Calculated properties

Calculations on the reaction AlI3* → AlI2* + I* on Al-terminated γ-TiAl(110) precovered with 17.5 Al per nm² (surface cell area 1.37 nm²) with harmonic transition-state theory on optB88-vdW//rev-vdW-DF2 (remark: the same calculation in rev-vdW-DF2 missed its lab check on clean surfaces' barriers; may be too fast, as any rise to the separated fragments isn't counted) yield a log10 of the forward rate constant in s⁻¹ (200 °C) of 10.2, a log10 of the forward rate constant in s⁻¹ (300 °C) of 10.6, a log10 of the forward rate constant in s⁻¹ (400 °C) of 10.9 and a log10 of the reaction probability per collision from the gas (300 °C) of 0.0.
Calculations on the reaction Si-H + HCl → Si-Cl + H2 of one molecule with one Si-H bond in hydrogenated a-Si containing 10 atomic percent hydrogen (represented by H₁₂Si₁₀₈) (at one 1.5 Å bond picked as typical, with the attacked Si bonded to H at 1.50, Si at 2.38, Si at 2.39 and Si at 2.41 Å, and the leaving H to 1 Si, with the molecule beside it, before it reacts) with r2SCAN+rVV10 (remark: a learned potential made the glass) yield a distance from the attacked Si to the leaving H of 1.53 Å, a distance from the attacked Si to the molecule's Cl of 3.27 Å, a distance from the molecule's Cl to the transferred H of 1.33 Å and a distance from the leaving H to the transferred H of 1.37 Å.
With HSE06 on r2SCAN geometries, we obtain for a Ga atom (bonded to 4 O; 3.19 Å from the defect) at an O vacancy holding one H (charge +1; as H on metal; the missing O was bonded to 1 In, 1 Ga and 1 Zn; nearest metals Ga at 1.8 Å, Zn at 2.3 Å, In at 2.6 Å, Ga at 3.2 Å and Zn at 3.3 Å) in amorphous In-Ga-Zn oxide (In:Ga:Zn = 1:2:1) (remark: such values missed their lab check; a learned potential made the glass) a quadrupole coupling C_Q of ⁷¹Ga of -9.6 MHz.
Calculations on a surface N atom (bonded to H and 2 Si; 0.3 Å below the adsorbate-free surface's top heavy atom) beside reacted iPrOH (split into C3H7O (on Si) and H (on N)) on pristine (0001) facet of β-phase Si₃N₄ (surface concentration Γ = 0.67 nm⁻²) with PBEsol ΔSCF on r2SCAN+rVV10 geometries (remark: its lab check passed, but had no case like this; the surface is metastable, as it has a lower form; other products may be lower) yield a core-level N 1s binding energy (from the vacuum level of the adsorbate-free surface, calibrated to one measured line) of 403.51 eV and a core-level N 1s binding-energy shift (relative to the substrate's own line) of 0.69 eV.
With DFT (r2SCAN), we obtain for an O atom (bonded to 3 In; 2.81 Å from the defect) at interstitial H (charge -1; as H on metal; nearest metals In at 1.9 Å, In at 2.0 Å, In at 2.8 Å, Zn at 3.0 Å and In at 3.2 Å) in amorphous In-Zn oxide (In:Zn = 5:1) (remark: such values missed their lab check; a learned potential made the glass; usually not the lowest form at this charge; includes a lasting rearrangement of the glass) a quadrupole coupling C_Q of ¹⁷O of 5.47 MHz and a field-gradient asymmetry η of 0.26.
With hybrid DFT (HSE06), we obtain for Hf-site Mg complexed with Hf-site Ti (Mg_Hf–Ti_Hf) in monoclinic hafnium(IV) oxide (P2₁/c) (charge state -1, total spin 1/2, approximate point group C1) (remark: this charge is never the stable one) a net spin on all the Hf atoms of -0.03 electrons, a net spin on all the Mg atoms of 0.00 electrons, a net spin on all the O atoms of 1.03 electrons and a net spin on all the Ti atoms of 0.00 electrons.
Calculations on the reaction Sc(N(CH3)2)3* → Sc(N(CH3)2)2* + N(CH3)2* on Al/Sc-terminated Al3Sc(111) precovered with 15.3 Al per nm² (surface cell area 2.03 nm²) with harmonic transition-state theory on RPBE//rev-vdW-DF2 (remark: the surface itself rearranges; an adsorbed state may be short-lived; only an estimate, as no saddle converged; may be too fast, as any rise to the separated fragments isn't counted) yield a log10 of the forward rate constant in s⁻¹ (200 °C) of 2.7, a log10 of the forward rate constant in s⁻¹ (300 °C) of 4.5 and a log10 of the forward rate constant in s⁻¹ (400 °C) of 5.7.
With HSE06-D3(BJ)//r2SCAN+rVV10, we obtain for the reaction Si-H* + Pt(acac)2 → Si-Pt(acac)* + Hacac (ligand exchange on a hydrogen-ended surface) on Si(100)-(2×1), with one H on each dimer atom (1.18 nm² cell) (remark: its k-points omit Γ, so the gap may be too wide) a calculated gap of the thin slab with its surface states (before the step) of 2.12 eV, a highest occupied level of the slab (before the step, relative to vacuum) of -5.50 eV, a lowest unoccupied level of the slab (before the step, relative to vacuum) of -3.38 eV, a calculated gap of the thin slab with its surface states (after the step, with any gaseous product gone) of 1.92 eV, a highest occupied level of the slab (after the step, with any gaseous product gone, relative to vacuum) of -4.70 eV and a lowest unoccupied level of the slab (after the step, with any gaseous product gone, relative to vacuum) of -2.78 eV.
With rev-vdW-DF2//r2SCAN+rVV10, we obtain for the reaction Al* + 3 F* + 3 CH4(g) → Al vacancy + Al(CH3)3(g) + 3 HF(g) at a top Al atom (originally bonded to 6 F) on six-coordinate site of α-AlF₃(01-12) (1.92 nm² surface cell) (remark: r2SCAN+rVV10 missed its lab check on which materials etch) an overall reaction energy per atom removed of 10.54 eV.
With DFT (r2SCAN), we obtain for an additional O atom in a-Ta₄N₅ (single cell, lowest-energy site, Ta neighbors at 1.95, 2.15 and 2.36 Å) (remark: a most stable site has a host atom moved to another place, and a lower one may have been missed; a learned potential made the glass) a vibrational frequency of O in the fixed host (lowest of three modes) of 249 cm⁻¹, a vibrational frequency of O in the fixed host (middle of three modes) of 382 cm⁻¹ and a vibrational frequency of O in the fixed host (highest of three modes) of 577 cm⁻¹.
Calculations on one He atom in amorphous TiSi2O6 (at one cell's bottleneck, in a ring of 3 Ti, 3 Si and 6 O atoms, centred 2.26 Å from the nearest atom of the undisturbed glass, closest contact He to O 2.40 Å) with r2SCAN on r2SCAN+rVV10 geometries (remark: not checked against measurements; a learned potential made the glass) yield a barrier to permeation (highest point of the easiest path through the glass, relative to the free gas) of 0.30 eV.
Calculations on an added F atom (bonded to 1 Zr at 2.07 Å and 1 Hf at 2.17 Å with an angle of 123°; 0.7 Å into the orthorhombic Hf0.5Zr0.5O2 from the interface) at an O vacancy with added F (charge +1; 0.7 Å into the orthorhombic Hf0.5Zr0.5O2 from the interface) in a stack of o-Hf₀.₅Zr₀.₅O₂(100)/a-SiO₂ heterostructure with PBEsol ΔSCF on HSE06 geometries (remark: atoms' shifts narrowly missed their lab check; one small model of the interface; the alloy is an ordered stand-in) yield a core-level F 1s binding energy (from the valence band maximum of orthorhombic Hf0.5Zr0.5O2, calibrated to one measured line) of 683.65 eV.
Calculations on P-site Ga (Ga_P) in zinc-blende indium monophosphide (F-43m) (charge +3, spin 1/2, about Cs symmetry, nucleus: In with 4 P at 2.54 to 2.58 Å, 6.51 Å from the atom with the most spin, mean of 2 alike) with r2SCAN on HSE06 geometries (remark: this charge is never the stable one; the isotropic part lacks core polarization; in a test radical the isotropic part was over 25% off the all-electron value) yield an isotropic ¹¹⁵In hyperfine coupling a of 14.5 MHz and an axial ¹¹⁵In hyperfine coupling b (A∥ = a + 2b) of 4.48 MHz.
With BEEF-vdW on rev-vdW-DF2 geometries, we obtain for an ordered monolayer of the alkene C13H26O (Ge-H* + R-CH=CH2 → Ge-CH2CH2R*, R = 11-hydroxyundecyl) on Ge(100)-(2×1), with one H on each dimer atom (3.13 molecules per nm², 1 per cell) (remark: this kind of calculation missed its lab check; such changes were mostly too negative) a change in work function on coating (the step in the vacuum level, with no band bending) of -0.26 eV.
With r2SCAN molecular dynamics, we obtain for the recoil ejection of Cu from the surface of (111) surface of copper, initially bare, with 6.1 fluorine atoms added per square nanometer (0 K, 0.66 nm² cell, one trajectory: Cu kicked outward along the normal with 5.739 eV, 9 Cu-Cu and 1 Cu-F bonds to the surface, 1.44 Å below the topmost atom) (remark: may be off, as the trajectory didn't conserve energy well) a rise of the Cu (at 123.64 fs) of 3.56 Å, a rise of the Cu (at 149.79 fs) of 4.02 Å and a rise of the Cu (at 185.75 fs) of 4.50 Å.
Calculations on an O atom (bonded to 2 Ga and 1 Zn at 1.83 to 2.01 Å) in a-GaZnO (Ga:Zn = 1:1) (sample 8, generated by quenching, no defect introduced) with HSE06 on r2SCAN geometries (remark: such values missed their lab check; a learned potential made the glass) yield a quadrupole coupling C_Q of ¹⁷O of 5.26 MHz.